DFT (PBEsol) run on RhCo6 (space group I4/mmm, no. 139), aluminum dopant on a cobalt site (site 2 of 3), 1 of 30 replaced finished: lattice constant a = 2.527 angstrom, c lattice constant = 24.18 angstrom, doped-site bond distance d_avg, averaged over the 12 nearest neighbours = 2.524 angstrom, volume change per atom = 0.551 %
r2SCAN meta-GGA run on Pd5Bi2 (space group P-1, no. 2), neutral palladium self-interstitial, 28-site supercell finished: max. displacement of host atoms = 0.374 angstrom
DFT (PBEsol) run on ordered Mg0.5Cd0.5HfTiO5 (space group Cm, no. 8) finished: formation energy from the elements = -3.02 eV per atom
DFT (PBEsol) run on CrFe4Ir4 (space group I4/mmm, no. 139) (remark: doubtful) finished: DOS within ~0.4 eV of E_F = 1.187 states/eV per atom, spin polarization around the Fermi energy = -14.33 %, G_H = 148.7 GPa, E_Hill = 355.6 GPa, C11 = 397.4 GPa, C12 = 61.06 GPa
DFT (PBEsol) run on Pt7Cu (space group Fm-3m, no. 225), lead dopant on a copper site, 1 of 4 replaced finished: DOS within ~0.4 eV of E_F = 1.102 states/eV per atom
DFT (PBEsol) run on MgPbSn2Te4 (space group P2/m, no. 10), bismuth dopant on a lead site, 1 of 4 replaced (remark: doubtful) finished: total spin moment per cell = 0.106 μ_B, maximum site-projected spin moment = 0.029 μ_B
PBEsol+DMFT run on Zr3IrRh2Zn3 (space group P-62m, no. 189), (10-10) surface, 6.3 Å thick film finished: calculated electronic band gap = 0.00 eV
r2SCAN+rVV10 run on ZrTa2AlC2 (space group P63/mmc, no. 194), neutral oxygen in an interstitial position, 48-site supercell (remark: doubtful: the average over energy may be far from the value at the Fermi level itself, and can even change the other way) finished: DOS within ~0.4 eV of E_F = 0.264 states/eV per atom
DFT (PBEsol) run on Sn5Si6Ge (space group P1, no. 1) finished: volumetric mass density = 5.122 g/cc, mean nearest-neighbour (NN) spacing = 2.508 angstrom, lattice constant a = 6.101 angstrom, unit cell dimension b = 6.126 angstrom, c lattice constant = 7.242 angstrom, average distance between Ge and its 4 nearest neighbours = 2.611 angstrom
DFT-LDA run on Mg4Ag3Sn (space group R-3m, no. 166) finished: DOS within ~0.2 eV of E_F = 0.285 states/eV per atom
DFT (PBEsol) run on Zr6Fe7 (space group R-3m, no. 166), (10-11) surface, 4.2 Å thick film finished: specific surface energy = 2.40 J/m^2
r2SCAN meta-GGA run on Ag3CuF8 (space group R-3m, no. 166), neutral silver self-interstitial, 24-site supercell (remark: doubtful) finished: total spin moment per cell = 1 μ_B
r2SCAN+rVV10 run on TaS2 (space group R-3m, no. 166), tin dopant on a tantalum site, 1 of 8 replaced finished: substitution energy = 3.15 eV
optB88-vdW run on ScInAl, (11-20)-oriented film, thickness of about 14 Å, with substitution of the outermost Al by Mg finished: WF = 4.31 eV
MS1 run on Be3Zn2CdSe3Te3 (space group P31m, no. 157) finished: hole conductivity effective mass (directional harmonic mean) = 0.353 m_e, energy relative to the composition-weighted average of BeCdSeTe and BeZnSeTe in their P3m1 forms = -1.775 meV/atom
HSE12 run on Na3ScBr6 (space group P-31c, no. 163), (0001) surface, 6.5 Å thick film finished: valence band maximum below the vacuum level = 7.49 eV